Computed values

Tetrakis(dimethylamido)hafnium adsorbed on a full inhibitor layer of 1,3-diisopropylimidazol-2-ylidene (bound by IiPr + H* → C9H17N2*; 0.7 per nm²) on amorphous SiO2 film surface with an areal OH density of 4.1/nm² (A = 1.45 nm² per cell) was studied in transition-state theory on rev-vdW-DF2//r2SCAN+rVV10 (remark: not checked against measurements; one patch of a glass that a learned potential made; the slab has a lower form; with estimated vibrations), where its Arrhenius activation energy of molecular desorption (250 °C) equals 1.11 eV, its log10 of the rate constant of molecular desorption in s⁻¹ (150 °C) equals 9.0 and its log10 of the rate constant of molecular desorption in s⁻¹ (250 °C) equals 11.6.